Compound, Case, Theory, Remark, Result
zirconium at the Σ7 (21-30)[0001] symmetric tilt grain boundary in hcp ruthenium, solute concentration at the boundary of 1 atom/0.61 nm², r2SCAN meta-GGA, not checked against measurements; the host has moments that may be an artifact, free-surface segregation energy from a substitutional site in bulk Ru (negative if bound) (solute at its most stable site on either fracture surface) -2.04 eV
S at the Ru(0001)/TiN(111) coincidence interface with Ti-terminated TiN, "areal solute density 1/1.01 nm⁻², commensurate 16:13 surface cells, θ = 13.9°, ε(TiN) = 0.3%, 0.3%", r2SCAN meta-GGA, "not checked against measurements; an idealized interface, with no sites tried inside the TiN; the conductor would break within itself first", free-surface segregation energy from a substitutional site in bulk Ru (negative if bound) (solute on the Ru fracture surface) -4.79 eV
"interfacial Co at coincident Ru(0001)/TaN(0001) (WC type, Ta-terminated)", "areal solute density 1/1.01 nm⁻², commensurate 16:13 surface cells, θ = 13.9°, ε(TaN) = 2.2%, 2.2%", r2SCAN meta-GGA, "not checked against measurements; an idealized interface, with no sites tried inside the TaN; the host has moments that may be an artifact; the conductor would break within itself first", free-surface segregation energy from a substitutional site in bulk Ru (negative if bound) (solute on the TaN fracture surface) -0.69 eV